Compound; Space group; Functional; Remark; ω_max(Γ) [cm^-1]
BaCaGeBi; Pmmm; PET-OMAD-S (machine-learned potential); without LO-TO splitting; 160